Simulation summary

PBEsol predicts that BrClGeI₂Rb₂ (Immm) (remark: doubtful: the cell and its end members may not have kept one structure) has an enthalpy of mixing ΔH_mix from the Immm end members Rb₂GeClBr₃ and Rb₂GeClI₃ of -16.82 meV per atom.